Calculated properties

Compound & System & Theory & Remark & Reaction energy ΔE for V_O (charge 0) + ½Cl2 → filled site (charge +1) with EF at the conduction band minimum (negative if favourable) [eV] & Reaction energy ΔE for V_O (charge +2) + ½Cl2 → filled site (charge +1) with EF at the conduction band minimum (negative if favourable) [eV] \\
\hline
Cl_O defect in amorphous InGaZnO4 & O site originally coordinated by Ga (1.86 Å), Zn (1.97 Å) and In (2.21 Å) & HSE06 (relaxed in HSE06) & a learned potential made the glass; not checked against measurements; one site in one model & -1.62 & -1.84 \\